First-principles data

When TaGaAs [P4/nmm] is calculated with r²SCAN, the formation enthalpy is -0.39 eV atom⁻¹.
We ran r²SCAN on Y₃CBi [No. 221] and found that its formation enthalpy is -0.68 eV atom⁻¹.
We ran r²SCAN on Sr₂Y₂Sn₂O [No. 139] and found that its formation enthalpy is -1.58 eV atom⁻¹.
We ran r²SCAN+rVV10 on Rb₂NbI₅Br [No. 107] and found that its formation enthalpy is -1.17 eV atom⁻¹.
We ran r²SCAN+rVV10 on C₇H₁₄CdN₂O₁₁P₂ [No. 2] and found that its formation enthalpy is -0.93 eV atom⁻¹.
We ran r²SCAN on Fr2SrTa2O7 [I4/mmm] and found that its formation enthalpy is -2.92 eV atom⁻¹.
When Dy₃Mn₃Ga₂Si [No. 189] is calculated with r²SCAN, the formation enthalpy is -0.55 eV atom⁻¹.
When CoAuSe₂ [No. 194] is calculated with r²SCAN, the formation enthalpy is -0.26 eV atom⁻¹.
When C₆H₁₂N₂S₄ [No. 12] is calculated with r²SCAN+rVV10, the formation enthalpy is -0.02 eV atom⁻¹.
When SrPdSn [C2/m] is calculated with r²SCAN, the formation enthalpy is -0.79 eV atom⁻¹.
When YTi2Pd8 [C2/m] is calculated with r²SCAN, the formation enthalpy is -0.66 eV atom⁻¹.
When BaLaAuSi₃ [No. 69] is calculated with r²SCAN, the formation enthalpy is -0.75 eV atom⁻¹.
We ran r²SCAN on La₃NbPd₁₂ [No. 123] and found that its formation enthalpy is -0.71 eV atom⁻¹.
We ran r²SCAN+rVV10 on meridianiite (MgSO₄·11H₂O) and found that its formation enthalpy is -1.25 eV atom⁻¹.
We ran r²SCAN+U on Ba₂Co₃F₁₀ [No. 12] and found that its formation enthalpy is -3.11 eV atom⁻¹.
We ran r²SCAN+rVV10 on Rb3Y2TiTe6 [C2/m] and found that its formation enthalpy is -1.43 eV atom⁻¹.
We ran r²SCAN on TiTa2Ir9 [P4/mmm] and found that its formation enthalpy is -0.77 eV atom⁻¹.
We ran r²SCAN+rVV10 on KZnP [No. 187] and found that its formation enthalpy is -0.57 eV atom⁻¹.
When BiAuS2 [P1] is calculated with r²SCAN+rVV10, the formation enthalpy is -0.22 eV atom⁻¹.
We ran r²SCAN+U on RaFeAtO₆ [No. 149] and found that its formation enthalpy is -1.39 eV atom⁻¹.
When YAu4Si2 [Cmmm] is calculated with r²SCAN, the formation enthalpy is -0.47 eV atom⁻¹.
When CeTcIrSi2 [I-4m2] is calculated with r²SCAN, the formation enthalpy is -0.95 eV atom⁻¹.
When Ca₂GeSe₄ [No. 62] is calculated with r²SCAN+rVV10, the formation enthalpy is -1.45 eV atom⁻¹.
When CmCrPo₂O [No. 12] is calculated with r²SCAN, the formation enthalpy is -1.47 eV atom⁻¹.
When Sr₂Au₁₅In₂ [No. 166] is calculated with r²SCAN, the formation enthalpy is -0.33 eV atom⁻¹.
When Cs2CdSnI6 [Fm-3m] is calculated with r²SCAN+rVV10, the formation enthalpy is -1.08 eV atom⁻¹.
We ran r²SCAN+rVV10 on NbBr₂F₂ [No. 71] and found that its formation enthalpy is -2.19 eV atom⁻¹.
When Ca₃Ir₄Sn₁₃ [No. 223] is calculated with r²SCAN, the formation enthalpy is -0.44 eV atom⁻¹.
We ran r²SCAN on TiRhGe [No. 46] and found that its formation enthalpy is -0.83 eV atom⁻¹.
When VSb₃(PO₄)₆ [No. 1] is calculated with r²SCAN+U, the formation enthalpy is -2.22 eV atom⁻¹.
When Y₄Si₃S₁₂ [No. 14] is calculated with r²SCAN, the formation enthalpy is -1.63 eV atom⁻¹.
We ran r²SCAN on BaZnIn [P63/mmc] and found that its formation enthalpy is -0.41 eV atom⁻¹.